We ran DFT (PBEsol) on the (010) surface of K2HgCl4 (C2/m) (4.2 Å film) and found that its surface formation energy is 0.10 J/m2.

When Mg5HfAg4 (P4/mmm) is calculated with DFT (PBEsol), the V/N is 18.4 Å³/atom.

We ran r²SCAN+rVV10 on BaPdO₃ (C2/m, No. 12) (remark: doubtful) and found that its hole effective mass (harmonic mean over directions) is 2.409 m₀.

We ran DFT (LDA) on the (100) CdC₄N₂H₄Cl₂ surface (C2/m, No. 12) (11.5 Å thick layer) and found that its E_vac − E_VBM is 6.43 eV.

When Pb_Ga (site 4 of 6) in a sheet of Ga₃SeS₂ (1 out of 18) is calculated with DFT (LDA) (remark: doubtful), the vacuum work function is 4.86 eV.

We ran PET-OMAD-S (machine-learned potential) on ordered Mg₀.₂₅Cd₀.₂₅Hg₀.₅S (I4̄2m, No. 121) and found that its bulk modulus B_0 is 58 GPa.

When Sc₄Ru₃Rh (Fmmm, No. 69) is calculated with DFT (PBEsol), the V/N is 15.9 Å³/atom.

We ran rev-vdW-DF2 on the (001) IrPTe surface (Pbca, No. 61) (6.1 Å thick layer) and found that its E_vac − E_VBM is 5.24 eV.

We ran hybrid DFT (HSE06) on CaSO4 (I41/a) and found that its calculated widest DOS gap near the Fermi level E_F is 8.251 eV and its calculated gap between the highest occupied and lowest unoccupied levels is 8.251 eV.

We ran DFT (PBEsol) on Fe_Ni× (site 4 of 4) in Fe₄CoNi₇ (P1̄, No. 2) (24 atoms/cell) and found that its density of states N(E) averaged over approximately E_F ± 0.4 eV is 1.001 states/eV per atom, its spin polarization near the Fermi level is -49.66 %, its net spin magnetisation per cell is 34.92 Bohr magnetons and its largest atomic spin magnetic moment is 2.654 Bohr magnetons.

When Taᵢ× in TaNbInC (P6̄m2, No. 187) (32 atoms/cell) is calculated with DFT (r2SCAN), the density of states N(E) averaged over approximately E_F ± 0.4 eV is 0.399 states/eV per atom.

We ran DFT (r2SCAN) on Nb₂VW₉ (Immm, No. 71) and found that its volumetric mass density is 16.40 g/cm³, its average nearest-neighbor distance is 2.724 Å, its a is 4.488 Å, its unit-cell parameter b is 6.347 Å, its unit-cell parameter c is 13.45 Å and its mean interatomic distance between vanadium and its 8 nearest neighbouring atoms is 2.724 Å.

When the (100) LiAgMoO₄ surface (I4̄, No. 82) (5.0 Å thick layer) is calculated with hybrid DFT (HSE06), the calculated band-gap energy is 4.47 eV.

We ran AM05 on MnBi2GeS6 (R3) (remark: not the ground state; doubtful: the moment doesn't fit the electron count, so bands are partly filled on this k-mesh) and found that its largest atomic spin magnetic moment is 3.008 Bohr magnetons.

We ran DFT (PBEsol) on the (100) surface of Ba2HgSbBi (Cmc21) (9.8 Å film) and found that its surface formation energy is 0.59 J/m2.

When Ag substituting for Ir (site 1 of 4) in ScTi2Ir9 (P4/mmm) (11.1% Ag) is calculated with rSCAN, the density of states N(E) averaged over approximately E_F ± 0.4 eV is 0.742 states/eV per atom.